DFT results

Task: estimate the r2SCAN+rVV10//rev-vdW-DF2 result for the reaction SiH* → H* + Si* on Mo(110) precovered with 14.3 Si per nm² (1.12 nm² cell) (remark: the same calculation in rev-vdW-DF2 missed its lab check on clean surfaces' barriers; the surface itself rearranges; the layer rearranges into a higher form than its reference, and a lower one may exist).
Answer: reverse reaction barrier with respect to separately adsorbed products 0.68 eV

Q: What does RPBE//rev-vdW-DF2 give for the reaction CH3* → CH2* + H* on Al-terminated RuAl(100) precovered with 5.6 CH3 per nm² (surface cell area 1.07 nm²)?
A: The reverse reaction barrier with respect to separately adsorbed products is 0.97 eV and the E_TS(covered) − E_TS(clean), both relative to the gas phase is 0.39 eV.